DFT results

We ran GGA-PBEsol on trigonal PdPtSe2 (space group P-3m1) and found that its elastic Debye temperature θ_D is 124.8 K.

We ran LDA on 2H-gallium arsenide and found that its elastic Debye temperature θ_D is 340.4 K. As measured, GaAs (zincblende, F-43m) has a Debye temperature of 344 K (300 K).

When trigonal KTlI2 (space group P-3m1) is calculated with GGA-PBEsol, the elastic Debye temperature θ_D is 104.3 K.

When PbHgTe2 (space group R-3m) is calculated with LDA, the elastic Debye temperature θ_D is 160.0 K.

When orthorhombic SnSi3CGe3 (space group Pmm2) is calculated with PET-OMAD-S (machine-learned potential), the elastic Debye temperature θ_D is 374.5 K.

When Ga2BP3 (space group Imm2) is calculated with PET-MAD-S 1.6 (machine-learned potential), the elastic Debye temperature θ_D is 544.6 K.

We ran SevenNet-l3i5 (machine-learned potential) on monoclinic Ga5AlN5As (space group Cm) and found that its elastic Debye temperature θ_D is 468.3 K.

When SiGe (space group Pmm2) is calculated with SevenNet-l3i5 (machine-learned potential), the elastic Debye temperature θ_D is 379.2 K.

When trigonal In3AlN4 (space group P3m1) is calculated with GGA-PBE, the elastic Debye temperature θ_D is 428.7 K.

When orthorhombic GaAl4As5 (space group Imm2) is calculated with MACE-MPA-0+D3(BJ) (machine-learned potential), the elastic Debye temperature θ_D is 349.0 K.

When TaNb2C3 (space group Cm) is calculated with SevenNet-0 (machine-learned potential), the elastic Debye temperature θ_D is 447.6 K.

We ran GGA-PBEsol on orthorhombic PbSrZr2O6 (space group Cmmm) and found that its elastic Debye temperature θ_D is 494.4 K.

When tetragonal LaOF (space group P4/nmm) is calculated with PET-OMAD-S+D3(BJ) (machine-learned potential), the elastic Debye temperature θ_D is 443.9 K.

When inverse spinel magnesium orthostannate (space group Imma) is calculated with r²SCAN, the elastic Debye temperature θ_D is 582.7 K.

When hexagonal diamond silicon is calculated with r²SCAN, the elastic Debye temperature θ_D is 652.8 K. Experiment gives Si (diamond, Fd-3m) a Debye temperature of 650 K.

When orthorhombic TaNbO4 (space group Cmmm) is calculated with GGA-PBEsol, the elastic Debye temperature θ_D is 525.2 K.